DFT-PBEsol predicts that the v_Y⁰ defect in MgY₃N (Pm3̄m) (40-atom cell) has a D(E) averaged from about 0.4 eV below to about 0.4 eV above EF of 0.879 states/eV per atom.
SG4 gives the Tiᵢ⁰ defect in Ti₆Sn₂O (Fm3̄m) (36-atom cell) a D(E) averaged from about 0.4 eV below to about 0.4 eV above EF of 1.035 states/eV per atom.
r2SCAN-L gives a sheet of MgSnSi2O6 (R3) (3 layers) a calculated smallest direct gap of 1.861 eV.
DFT (LDA) gives the ScAlGe (100) surface (C2/m) (8.2 Å film) a D(E) averaged from about 0.2 eV below to about 0.2 eV above EF of 0.542 states/eV per atom.
vdW-DF gives LaVNiP₂ (I4̄m2) (remark: doubtful: it includes the strain energy of another functional's geometry) a heat of formation of -0.94 eV/atom.
LAK predicts that the W_Nb defect (8-fold site) in sodium triniobate (Ibam) (1 in 6) has a net spin magnetic moment per cell of 1 μ_B and a largest atomic spin magnetic moment of 0.776 μ_B.
DFT-PBEsol gives TiNb₂C₂ (C2/c) a frequency of the lowest Γ-point optical mode (negative values denote imaginary frequencies) of 130.3 cm-1.
DFT-HSE06 predicts that the v_W⁰ defect (site 1 of 2) in TaW₂CrN₄ (P1) (32-atom cell, from the pure elements) (remark: doubtful: it includes the strain energy of another functional's geometry) has a formation energy of 1.18 eV.